| Compound | Space group | Method | Bulk modulus B [GPa] |
|---|---|---|---|
| WO2 | P63/mmc | r2SCAN+rVV10 | 120 |